Computed values

[r2SCAN] Ti5Mn8 (Cm, no. 8): density = 5.97 g/cm³, energy above competing phases = 30 meV/atom, cohesive energy = 3.87 eV/atom, states at Fermi level = 0.63 per eV per atom